crystal & space group & functional & N(E) within ~0.2 eV of EF [states/eV per atom] \\
\hline
NiSn & No. 191 & DFT-LDA & 0.639 \\